DFT results

Formula & Case & Theory & Remark & Mean O-Ru ICOHP (added O bonded to 3 Ru, in an hcp hollow) [eV] & Mean O-Ru bond order ICOBI (added O bonded to 3 Ru, in an hcp hollow) \\
\hline
O-covered Ru(0001) at a coverage of 4.0 O atoms/nm², starting from the clean surface & 0.76 nm² cell & r²SCAN+rVV10 & from a provisional projection & -3.52 & 0.47 \\